Calculated properties

With PET-OMat-S (machine-learned potential), we obtain for Y2Sc3InN6 in Cm a cell volume per atom of 13 Å³ per atom.

Calculations on Sn₂CuAg₅ in Pmm2, #25 with DFT-PBE yield a cell volume per atom of 19 Å³ per atom.

Calculations on Ni₃RuSi₄ in Pm, #6 with DFT-PBE yield a cell volume per atom of 13 Å³ per atom.

With MACE-MPA-0+D3(BJ) (machine-learned potential), we obtain for Ga₄TeSe₂S in P3m1, #156 (P3m1-type order, 12% pairs of dissimilar atoms) a ΔHf of -0.5 eV per atom.

With DFT-PBE, we obtain for ScF3 in Pm-3m (remark: doubtful) a hole effective mass (harmonic mean over directions) of 3.488 m0.

Calculations on Zn₂GeSiN₄ in P2₁, #4 (-0.5% (001) biaxial strain) with DFT-PBE yield a calculated energy gap of 2.6 eV.

Calculations on NiCoRuSi₆ in Imm2, #44 with DFT-PBE yield a maximum first-shell bond length around silicon of 2.920 Å.

With SevenNet-l3i5 (machine-learned potential), we obtain for Al₂Ga₃InN₆ in Pm, #6 a lowest optical-branch frequency at the BZ center (negative for an imaginary mode) of 99.37 1/cm.